Simulation summary

compound & space group & system & functional & mean distance to the nearest neighbour [Å] & shortest distance from Ge to its first shell of neighbours [Å] & longest distance from Ge to its first shell of neighbours [Å] \\
\hline
monoclinic Si2GeC3 & #8 & +1.6% biaxial strain in the (100) plane, other dimensions held & r²SCAN & 1.910 & 1.957 & 1.991 \\